Simulation summary

dissociative ionization of gas-phase OsBr2 by electron impact to give OsBr⁺ + Br + 2e⁻ / ωB97M-V//ωB97X-D3(BJ) (remark: not checked against measurements; includes a large, rough spin-orbit shift) / thermochemical threshold energy at 0 K 12.03 eV
low quartz (SiO2), Hf-vacancy pair (Hf_Si–V_O), μ_tot(q = +2) = 0 μB, μ_tot(q = +1) = 1 μB, q = +2 in a metastable atomic configuration / r2SCAN (remark: a lower electronic state was found; one charge is never the lowest (negative U); such energies were too low in their lab check) / vertical emission energy if radiative (electron capture at charge +2) 2.48 eV / vertical photoionization energy (hole release from charge +2) 4.13 eV
F-adsorbed freestanding monolayer WSe2, coverage of 0.66 × 10¹⁴ cm⁻² / RPBE-D3//r²SCAN+rVV10 (remark: not checked against measurements) / adsorption energy (negative if bound) -1.63 eV / adsorption energy (against half a free F2 molecule) -0.65 eV
P42/mnm phase of SnO2 in which tungsten substitutes for 2.08% of the tin atoms (5.7×10²⁰ dopants per cm³), periodic neutral impurities, r2SCAN lattice of the undoped host, spin-orbit coupling neglected / TASK on r²SCAN geometries (remark: not checked against measurements; dopant states pin the Fermi level, so the carrier count is an estimate) / theoretical mean energy of the majority-spin W d level in the gap (above the valence band edge) 1.77 eV / theoretical bottom of the majority-spin W d level in the gap (above the valence band edge) 1.77 eV / theoretical top of the majority-spin W d level in the gap (above the valence band edge) 1.77 eV / filling of the majority-spin W d level in the gap 100 % / share on W of the majority-spin W d level in the gap 71 %
m-Hf0.5Zr0.5O2 (space group P21/c) with substitutional Sc at 6.25% of cation sites and F at 3.12% of anion sites, stress-free, Hf15Zr15Sc2O62F2 SQS supercell, one configuration / HSE06 on r²SCAN+rVV10 geometries (remark: not checked against measurements) / highest filled level relative to the polar Pca21 phase's (aligned at the anions) 0.00 eV / lowest empty level relative to the polar Pca21 phase's (aligned at the anions) -0.25 eV
the aqueous oxidation of the Si-H bond of Si(BH3⁻)(SiH3)(OH)-H (a cluster model of silicon with boron) by H2O2, 3 further explicit waters, etchant at 1 mol/L, one-step oxidation / B3LYP-D4/C-PCM (remark: this method missed its lab check; B3LYP-D4 and ωB97M-V disagree, so the saddle may be misplaced) / Gibbs energy rise at 25 °C (between the two points that set ωB97M-V's barrier) 102.9 kJ/mol
NiSi2 (Fm-3m, no. 225), Ge incorporated on the Si sublattice / r2SCAN (remark: the real crystal may never be dilute in its defects) / relaxation volume (192-site supercell) 3.6 Å³ / distance from the defect atom to the nearest Ni atom 2.39 Å / Bader charge of the Ge defect atom 0.16 e
SiI(CH3)3 adsorbate on Cu(111) / optB88-vdW//rev-vdW-DF2 (remark: the same calculation in rev-vdW-DF2 missed its lab check) / adsorption energy (negative if bound) -0.78 eV / formation energy (against CH4(g), SiH4(g), HI(g) and H2(g)) -1.01 eV
isolated neutral O–Zr atom pair, lowest electronic state found, unrestricted calculation / scalar-relativistic LDA (remark: unlike r2SCAN's) / net number of unpaired spins (0.7 Å apart) 2 / net number of unpaired spins (0.8 Å apart) 2 / net number of unpaired spins (1.3 Å apart) 0.00 / net number of unpaired spins (1.4 Å apart) 0.00 / net number of unpaired spins (1.5 Å apart) 0.00
skutterudite NiP3, cell and coordinates from the r²SCAN meta-GGA / LAK + Boltzmann transport with a constant relaxation time (remark: the same calculation in r2SCAN missed its lab check on Hall coefficients for a constant mean free path) / ordinary weak-field Hall coefficient at 295 K (negative if electron-like) 3.11 ×10⁻¹⁰ m³/C
clean molybdenum (110) surface, reaction [C6H6N]* + MoOCl4 → Cl* + [C6H6N]MoOCl3* at a full inhibitor layer of aniline (bound by aniline → C6H6N* + ½ H2; 2.6 per nm²), 1.54 nm² surface unit cell, gas-phase pressure of 10 Pa / transition-state theory on optB88-vdW//r²SCAN+rVV10 (remark: not checked against measurements; each molecule is taken to wait as the bound ion; the adsorbed precursor is ionized, so this holds only at about one per cell; the product can fall back, so it assumes a further step that takes 1 s; with estimated vibrations) / log10 of the net rate per site in s⁻¹, ignoring competing reactions (250 °C) -8.3 / log10 of the net rate per site in s⁻¹, ignoring competing reactions (400 °C) -6.6 / log10 of the net rate per site in s⁻¹, ignoring competing reactions (550 °C) -5.6
Si(OEt)4 adsorbed on fluorinated monoclinic HfO2(001), with 7.6 bridging F per nm², coverage 0.95 per nm², reacted: split into SiC6H15O3 (on Hf and O) and C2H5O (on Hf), 1 Si-O bond opened / RPBE-D3//r²SCAN+rVV10 (remark: not checked against measurements; one of several forms of this termination; the surface is metastable, as it has a lower form; other products may be lower) / reactive adsorption energy from the gas (negative if exothermic) -1.95 eV
the gas-phase ion-pair formation e⁻ + Hf(NEtMe)3 → Hf(NEtMe)2⁺ (rearranged) + NEtMe⁻ + e⁻ / ωB97M-V//ωB97X-D3(BJ) (remark: not checked against measurements) / thermochemical threshold energy at 0 K 8.53 eV
NiAl(110) surface carrying 8.7 adsorbed bromine atoms per nm², with no adsorbates beforehand, reaction HBr(g) → Br(surface) + 1/2 H2(g), 0.92 nm² surface cell / r²SCAN+rVV10 (remark: this method missed its lab check) / mean reaction energy (from zero up to this coverage) -1.38 eV
O vacancy holding two H in amorphous In-Ga-Zn oxide (In:Ga:Zn = 1:3:6), EF = CBM, chemical-potential references ½O2, ½H2 / HISS (remark: a learned potential made the glass; not checked against measurements) / standard deviation over sites of the formation energy (charge +2) 0.22 eV / standard deviation over sites of the formation energy (charge 0) 0.42 eV
Sc(NH2) → Sc + NH2 (gas phase) / ωB97M-V//ωB97X-D3(BJ) (remark: not checked against measurements) / bond dissociation energy at 0 K 3.58 eV